DFT results

Calculations on a Pca2_1 Hf0.5Zr0.5O2 (011) slab in vacuum (8 cation layers) (polar c axis, alternating Hf and Zr planes, 1×2 supercell, 3 OH⁻ adsorbed on the positive surface and 3 H⁺ on the negative surface per 75 Å² cell) with r2SCAN+rVV10 (remark: not checked against measurements; includes the effect of the field from its faces' net charge; the bare film is only metastable; it may have no barrier to the lower form; only metastable) yield an adsorption energy ΔE_ads of H2O on the bare slab, normalized per pair of surface charges added (negative if stabilizing) of -2.677 eV.